First-principles data

harmonic transition-state theory on r²SCAN+rVV10//rev-vdW-DF2 run on reaction Mo(CH2CHCH2)Cp(CO)2* → Mo(CH2CHCH2)(CO)2* + (Cp)* on Mo(110) precovered with 11.4 O per nm², 1.75 nm² cell (remark: the same calculation in rev-vdW-DF2 missed its lab check on clean surfaces' barriers; the layer has a lower arrangement that the search missed; the layer rearranges into a higher form than its reference, and a lower one may exist; a lower path may have been missed; only an estimate, as no saddle converged; may be too fast, as any rise to the separated fragments isn't counted; DFT didn't follow the whole path) finished: common logarithm of the reaction probability per surface collision from the gas phase at 300 °C, layer blocking not included = -15.6
harmonic transition-state theory on r²SCAN+rVV10//rev-vdW-DF2 run on reaction HI* → H* + I* on Ir(111) precovered with 1.9 (MeCp) per nm², 1.61 nm² cell (remark: the same calculation in rev-vdW-DF2 missed its lab check on clean surfaces' barriers; any barrier to entering the layer is left out; the saddle is mainly another motion than the bond's breaking) finished: common logarithm of the reaction probability per surface collision from the gas phase at 300 °C, layer blocking not included = 0.0
harmonic transition-state theory on r²SCAN+rVV10//rev-vdW-DF2 run on HCOOH(a) → HCO(a) + OH(a) on Ru(0001) precovered with 5.9 × 10¹⁴ CO/cm², 1.02 nm² cell (remark: the same calculation in rev-vdW-DF2 missed its lab check on clean surfaces' barriers; any barrier to entering the layer is left out) finished: common logarithm of the reaction probability per surface collision from the gas phase at 300 °C, layer blocking not included = 0.0
harmonic transition-state theory on optB88-vdW//rev-vdW-DF2 run on reaction Al(hfac)Cl2* → AlCl2* + hfac* on Al/Cu-terminated θ-CuAl2(101), hfac: hexafluoroacetylacetonate (remark: the same calculation in rev-vdW-DF2 missed its lab check on barriers; DFT didn't follow the whole path) finished: log10 γ at 300 °C, γ = reaction probability per gas-surface collision = 0.0